With r²SCAN, we obtain for Rh in Fm-3m a resistivity at 300 K of a square wire 8 nm wide in r2SCAN of 9.4 μΩ cm.

Calculations on trigonal Zn4Ni3Li2 in P-3m1 with r²SCAN yield a resistivity at 300 K of a square wire 8 nm wide in r2SCAN of 17.5 μΩ cm.